Computed values

1. Rb2(IO3)(NO3) (Cm): DFT-HSE06 theoretical min. direct gap 4.12 eV
2. rhodium telluride RhTe2 (C2/m, monoclinic): PET-OMAD thermal pressure coefficient at 300 K from a machine-learning potential 2.80 MPa/K
3. thallium zinc telluride Tl2ZnTe2 (Ibam, orthorhombic): DFT-HSE06 theoretical min. direct gap 1.39 eV
4. CuNi3O4 (I4/mmm): DFT-r2SCAN largest atom-resolved magnetic moment 1.57 μB, magnetic polarization J 0.00 T, magnitude of the spin polarisation P at the Fermi energy 0.0 %
5. intermetallic La5ThIn2 (I4/mmm, tetragonal): DFT-r2SCAN magnetization M 0.00 μB/atom
6. Th3Si(P2O7)4 (P1, triclinic): DFT-r2SCAN electronic contribution to the dielectric constant 2.69, min ω_opt(Γ) 37 cm⁻¹, maximum phonon frequency ω_max at Γ (with NAC) 1293 cm⁻¹
7. NaZr2N3 (Immm): DFT-r2SCAN (remark: without LO-TO splitting) highest phonon wavenumber at q = 0 (without LO–TO splitting) 624 cm⁻¹
8. Sc2H3Cl2 (R-3m, rhombohedral): r²SCAN+rVV10, for the best-conducting or the mean polarisation lowest plasmon energy (best-conducting or mean polarization) 19.68 eV